Crystal, System, Method, Remark, ⁶⁹Ga isotropic hyperfine coupling [MHz], Axial hyperfine coupling constant b of ⁶⁹Ga (with A∥ = a + 2b) [MHz]
GaN, "K_{Ga}, charge -1, spin 1/2, about Cs symmetry, nucleus: Ga with 4 N at 1.93 to 1.94 Å, 1.94 Å from the atom with the most spin, mean of 2 alike", HSE06, the isotropic part lacks core polarization, -88.9, -1.45
monoclinic Ga₂O₃, "Tc incorporated on the Ga sublattice, charge +1, spin 3/2, on the Ga site with 6 O at a mean 2.00 Å, about Cs symmetry, nucleus: Ga with 4 O at 1.82 to 1.89 Å, 3.45 Å from the atom with the most spin, mean of 2 alike", PBEsol on HSE06 geometries, the isotropic part lacks core polarization, 13.3, 0.92